DFT results

* Bi2Ge2O7 (P21/c): r2SCAN meta-GGA magnetic moment per atom 0.00 μ_B/atom
* Al2Si5C5N2 (R3m), temperature: 300, grain: 20: r2SCAN+rVV10 r2SCAN Boltzmann-transport lattice thermal conductivity κ_l along the best-conducting direction at 300 K 277.06 W/(m·K), Tr(κ_L)/3 of the isotopically pure material at 300 K (BTE, r2SCAN functional) 262.21 W/(m·K), proportion of heat-carrying phonon scattering due to four-phonon interactions in an r2SCAN BTE calculation at 300 K 1.4 %, phonon mean free path at 50% cumulative lattice thermal conductivity at 300 K (BTE, r2SCAN) 213.2 nm, phononic thermal conductivity κ_ph parallel to the crystallographic a axis at 300 K from the BTE at the r2SCAN level 277.06 W/(m·K), r2SCAN lattice thermal conductivity κ_L in the b direction at 300 K from the phonon Boltzmann equation 277.06 W/(m·K)
* delafossite AgScO2 (R-3m): r2SCAN meta-GGA enthalpy of formation -2.50 eV/atom
* NH4AlGeO4 (I-4): r2SCAN meta-GGA cell volume per atom 10.5 Å3/atom